Computed values

CrSe4TiV (No. 1), neutral Se monovacancy (next to 1 Cr, 2 Ti and 1 V), 35-atom supercell by TASK => electronic density of states near the Fermi level (within about 0.4 eV) 0.403 states/eV per atom, spin polarisation in the vicinity of the Fermi level 99.93 %, M_tot per cell 37 μB, highest spin moment of any atom 3.892 μB
Ga4AlSb5 (F222), Si substituting for Sb (site 3 of 3), 1 in 15 by r2SCAN => electronic density of states near the Fermi level (within about 0.4 eV) 0.372 states/eV per atom
CNSc4 (No. 10), neutral C-on-N antisite defect, 24-atom supercell by r2SCAN => electronic density of states near the Fermi level (within about 0.4 eV) 0.674 states/eV per atom
Mg4ScZn5 (P4/mmm), neutral Sc vacancy, 40-atom cell by PBEsol => electronic density of states near the Fermi level (within about 0.4 eV) 0.385 states/eV per atom
AlInTe3 (No. 160), Ga dopant on an Al site, on 1 of 7 sublattice sites by r2SCAN+SOC => electronic density of states near the Fermi level (within about 0.4 eV) 0.078 states/eV per atom
AlCoY2 (No. 123), Si dopant on an Al site, on 1 of 8 sublattice sites by PBEsol => electronic density of states near the Fermi level (within about 0.4 eV) 0.588 states/eV per atom, spin polarisation in the vicinity of the Fermi level 1.64 %, M_tot per cell 4.937 μB, highest spin moment of any atom 0.946 μB
Al3Cu2Ti (No. 6), neutral Ti-on-Al antisite defect (site 1 of 3), 24-atom supercell by HSE06 => electronic density of states near the Fermi level (within about 0.4 eV) 0.332 states/eV per atom
Al3Co4Sc (No. 123), neutral Sc monovacancy, 32-atom supercell by r2SCAN => electronic density of states near the Fermi level (within about 0.4 eV) 0.350 states/eV per atom
Ta3Nb13 (Amm2), W substituting for Ta (next to 6 Nb and 2 Ta), 1 in 6 by HSE06 => electronic density of states near the Fermi level (within about 0.4 eV) 1.089 states/eV per atom
La3O12SrTi4 (No. 25), N dopant on an O site (site 2 of 6), on 1 of 24 sublattice sites by r2SCAN => electronic density of states near the Fermi level (within about 0.4 eV) 0.347 states/eV per atom
FeS5U2 (No. 15) by LDA => electronic density of states near the Fermi level (within about 0.4 eV) 1.505 states/eV per atom, spin polarisation in the vicinity of the Fermi level 55.30 %, highest spin moment of any atom 1.412 μB
SrY2Al9 (R-3m), Ba substituting for Sr, 1 in 4 by PBEsol => electronic density of states near the Fermi level (within about 0.4 eV) 0.448 states/eV per atom